Within r2SCAN+rVV10, a surface Al atom (bonded to 3 N, and to F of the adsorbate; 0.2 Å below the adsorbate-free surface's top heavy atom; one of 2 alike) beside intact adsorbed SiF4 on bare AlN(10-10) (coverage 1.08 per nm²) (remark: at best metastable, as a reacted form is lower) is found to have a min. Al-N bond distance of 1.77 angstrom, a length of the longest aluminum–nitrogen bond of 1.85 angstrom and a bond length between surface Al and adsorbate F of 2.16 angstrom.